DFT results

TiGeO4 [I41/amd], at the lattice parameters of ZrGeO4
functional: PET-OMat-S+D3(BJ) (machine-learned potential)
Voigt–Reuss–Hill shear modulus: 31.82 GPa
E_VRH: 86.95 GPa
single-crystal elastic constant C11: 161.2 GPa
single-crystal elastic constant C12: 28.17 GPa
single-crystal elastic constant C13: 104.7 GPa
single-crystal elastic constant C33: 304.3 GPa

IrTeF [P3m1]
functional: PET-MAD-S 1.6+D3(BJ) (machine-learned potential)
Voigt–Reuss–Hill shear modulus: 26.70 GPa
E_VRH: 70.41 GPa
single-crystal elastic constant C11: 158.6 GPa
single-crystal elastic constant C12: 81.18 GPa
single-crystal elastic constant C13: 44.77 GPa
single-crystal elastic constant C33: 50.95 GPa

TaLu2YO7 [Cmcm]
functional: SevenNet-0 (machine-learned potential)
Voigt–Reuss–Hill shear modulus: 88.67 GPa
E_VRH: 225.8 GPa
Voigt-Reuss-Hill Poisson ratio ν_VRH: 0.274
longitudinal wave speed cL in a polycrystal: 5.773 km/s
vt (polycrystal): 3.223 km/s
elastic Debye temperature θD: 455.0 K

Si6H16O4P2 [P-1]
functional: rVV10
Voigt–Reuss–Hill shear modulus: 3.43 GPa
E_VRH: 9.43 GPa
Voigt-Reuss-Hill Poisson ratio ν_VRH: 0.376

PbCuNi2 [Pmmn]
functional: PET-OMat-S (machine-learned potential)
Voigt–Reuss–Hill shear modulus: 32.82 GPa
E_VRH: 88.42 GPa
Voigt-Reuss-Hill Poisson ratio ν_VRH: 0.347
longitudinal wave speed cL in a polycrystal: 3.530 km/s
vt (polycrystal): 1.708 km/s
elastic Debye temperature θD: 235.3 K

antifluorite magnesium methanide
functional: optB86b-vdW
Voigt–Reuss–Hill shear modulus: 83.59 GPa
E_VRH: 193.8 GPa
single-crystal elastic constant C11: 284.9 GPa
single-crystal elastic constant C12: -0.24 GPa
single-crystal elastic constant C44: 57.59 GPa

Sr3MoSe6 [P21/c]
functional: PET-MAD-S 1.6 (machine-learned potential)
Voigt–Reuss–Hill shear modulus: 15.35 GPa
E_VRH: 40.91 GPa
Voigt-Reuss-Hill Poisson ratio ν_VRH: 0.333
longitudinal wave speed cL in a polycrystal: 3.542 km/s
vt (polycrystal): 1.772 km/s
elastic Debye temperature θD: 194.2 K

Ag4PtSc5 [P4/mmm]
functional: PET-OMat-S (machine-learned potential)
Voigt–Reuss–Hill shear modulus: 26.53 GPa
E_VRH: 72.07 GPa
single-crystal elastic constant C11: 105.4 GPa
single-crystal elastic constant C12: 77.22 GPa
single-crystal elastic constant C13: 75.38 GPa
single-crystal elastic constant C33: 97.20 GPa

Sc2AuSi3 [P-6m2]
functional: PET-MAD-S 1.6 (machine-learned potential)
remark: doubtful: it relaxed to a cell whose proportions differ from the given one's by over 8%
Voigt–Reuss–Hill shear modulus: 32.31 GPa
E_VRH: 86.26 GPa
Voigt-Reuss-Hill Poisson ratio ν_VRH: 0.335
longitudinal wave speed cL in a polycrystal: 4.728 km/s
vt (polycrystal): 2.356 km/s
elastic Debye temperature θD: 302.3 K

KCd2F5 [Immm]
functional: PET-MAD-S 1.6 (machine-learned potential)
Voigt–Reuss–Hill shear modulus: 23.87 GPa
E_VRH: 63.83 GPa
Voigt-Reuss-Hill Poisson ratio ν_VRH: 0.337
longitudinal wave speed cL in a polycrystal: 4.351 km/s
vt (polycrystal): 2.156 km/s
elastic Debye temperature θD: 295.4 K

K4Ge4As2SbP [Cm]
functional: PET-OMat-S (machine-learned potential)
Voigt–Reuss–Hill shear modulus: 17.35 GPa
E_VRH: 43.19 GPa
Voigt-Reuss-Hill Poisson ratio ν_VRH: 0.245
longitudinal wave speed cL in a polycrystal: 3.791 km/s
vt (polycrystal): 2.203 km/s
elastic Debye temperature θD: 236.8 K

GaCsCl3 [Pm-3m], initialized in the P1 phase
functional: SevenNet-0 (machine-learned potential)
Voigt–Reuss–Hill shear modulus: 13.72 GPa
E_VRH: 35.20 GPa
single-crystal elastic constant C11: 44.20 GPa
single-crystal elastic constant C12: 18.42 GPa
single-crystal elastic constant C44: 14.30 GPa
E − E(Pm-3m): 0.00 meV/atom

Mg2Cd4Se4TeS [Cm]
functional: PET-OMat-S (machine-learned potential)
Voigt–Reuss–Hill shear modulus: 15.39 GPa
E_VRH: 41.30 GPa
Voigt-Reuss-Hill Poisson ratio ν_VRH: 0.342
longitudinal wave speed cL in a polycrystal: 3.729 km/s
vt (polycrystal): 1.827 km/s
elastic Debye temperature θD: 198.3 K

CoFe4Nb [F-43m]
functional: PET-OMat-S (machine-learned potential)
Voigt–Reuss–Hill shear modulus: 82.10 GPa
E_VRH: 213.6 GPa
single-crystal elastic constant C11: 263.3 GPa
single-crystal elastic constant C12: 136.1 GPa
single-crystal elastic constant C44: 97.40 GPa
Voigt-Reuss-Hill Poisson ratio ν_VRH: 0.301

MgCd3ZnS3Se2 [P1], P1 order with 47% unlike pairs
functional: SevenNet-0 (machine-learned potential)
Voigt–Reuss–Hill shear modulus: 15.79 GPa
E_VRH: 42.89 GPa
maximum zone-centre vibrational frequency of the computational cell: 312.5 cm⁻¹
energy relative to the Cm ordering with 37% unlike pairs: -13.71 meV/atom
Voigt-Reuss-Hill Poisson ratio ν_VRH: 0.358
longitudinal wave speed cL in a polycrystal: 4.024 km/s

Zn6CoLa [P4/mmm]
functional: PET-OMat-S (machine-learned potential)
remark: not the ground state
Voigt–Reuss–Hill shear modulus: 13.10 GPa
E_VRH: 37.05 GPa
single-crystal elastic constant C11: 106.2 GPa
single-crystal elastic constant C12: 47.07 GPa
single-crystal elastic constant C13: 61.27 GPa
single-crystal elastic constant C33: 100.7 GPa

AlNaSiO4 [I-4]
functional: SevenNet-l3i5 (machine-learned potential)
Voigt–Reuss–Hill shear modulus: 34.84 GPa
E_VRH: 86.68 GPa
single-crystal elastic constant C11: 106.3 GPa
single-crystal elastic constant C12: 19.29 GPa
single-crystal elastic constant C13: 42.02 GPa
single-crystal elastic constant C33: 88.87 GPa
measured: AlNaSiO4 (nepheline, P63): shear modulus = 28.2 GPa (natural mineral, Southeast Tuva), Young's modulus = 70.1 GPa (natural mineral, Southeast Tuva)

AlInV4C2 [P-6m2]
functional: PET-OMat-S (machine-learned potential)
Voigt–Reuss–Hill shear modulus: 111.0 GPa
E_VRH: 267.5 GPa
single-crystal elastic constant C11: 291.6 GPa
single-crystal elastic constant C12: 66.76 GPa
single-crystal elastic constant C13: 91.16 GPa
single-crystal elastic constant C33: 277.2 GPa

Cd2SrSb2 [P-3m1]
functional: r2SCAN meta-GGA
Voigt–Reuss–Hill shear modulus: 20.90 GPa
E_VRH: 53.89 GPa
single-crystal elastic constant C11: 83.14 GPa
single-crystal elastic constant C12: 28.78 GPa
single-crystal elastic constant C13: 23.66 GPa

Pt4V3Ta [Pmm2]
functional: PET-OMat-S (machine-learned potential)
Voigt–Reuss–Hill shear modulus: 56.69 GPa
E_VRH: 156.3 GPa
Voigt-Reuss-Hill Poisson ratio ν_VRH: 0.379
longitudinal wave speed cL in a polycrystal: 4.369 km/s
vt (polycrystal): 1.931 km/s
elastic Debye temperature θD: 261.9 K

Zn3Hg3S2Se4 [P3m1]
functional: DFT (PBEsol)
Voigt–Reuss–Hill shear modulus: 19.43 GPa
E_VRH: 52.58 GPa
single-crystal elastic constant C11: 83.19 GPa
single-crystal elastic constant C12: 46.94 GPa
single-crystal elastic constant C13: 41.78 GPa
single-crystal elastic constant C33: 111.1 GPa

Ti2V2TaSi10 [I4/mmm]
functional: MACE-MPA-0 (machine-learned potential)
Voigt–Reuss–Hill shear modulus: 88.05 GPa
E_VRH: 225.2 GPa
single-crystal elastic constant C11: 205.4 GPa
single-crystal elastic constant C12: 157.6 GPa
single-crystal elastic constant C13: 102.2 GPa
single-crystal elastic constant C33: 425.5 GPa

NiPtGeSi [Pm]
functional: SevenNet-0 (machine-learned potential)
Voigt–Reuss–Hill shear modulus: 33.28 GPa
E_VRH: 92.94 GPa
Voigt-Reuss-Hill Poisson ratio ν_VRH: 0.396
longitudinal wave speed cL in a polycrystal: 4.361 km/s
vt (polycrystal): 1.807 km/s
elastic Debye temperature θD: 250.0 K

Ni2Au3Ba [P6/mmm]
functional: PET-OMat-S (machine-learned potential)
Voigt–Reuss–Hill shear modulus: 35.41 GPa
E_VRH: 94.27 GPa
single-crystal elastic constant C11: 121.3 GPa
single-crystal elastic constant C12: 68.49 GPa
single-crystal elastic constant C13: 76.63 GPa
single-crystal elastic constant C33: 163.2 GPa